Fe6PtNi (P4/mmm), +2% biaxial strain parallel to (001), zero out-of-plane strain; DFT-PBEsol; DOS near EF (about ±0.2 eV) 0.967 states/eV per atom; spin polarization near the Fermi level -64.52 %; largest single-site spin moment (m_max) 2.747 μB